First-principles data

rhombohedral LaGaO3, hydrogen interstitial (H_i) by r²SCAN -> relaxation volume of one H interstitial 41.2 Å3, Δμ_tot of the cell upon incorporation of a single H atom 1 μ_B
YMn2Si2 (001) surface (I4/mmm) by RPBE -> adsorption energy of intact N2 (RPBE) -0.28 eV
Y2MgSe4 (Fd-3m) by r²SCAN -> ΔHf -1.99 eV atom⁻¹
+1% strained, functionalized Si surface made up of F-Si-Si-CH3 dimers by VASP (PBE, initial state) -> shift in 2p binding energy of the Si atom on the left 0.76 eV, Si 2p core-level shift of the right atom -0.04 eV